Simulation summary

Compound; Symmetry; System; Theory; Maximum PF/τ at 300 K [×10¹⁰ W/(m K² s)]; Maximum PF/τ at 600 K [×10¹⁰ W/(m K² s)]; Maximum PF/τ at 900 K [×10¹⁰ W/(m K² s)]
Ba2AlSbO6; Fm-3m; holes; r2SCAN + SOC; 33; 58; 72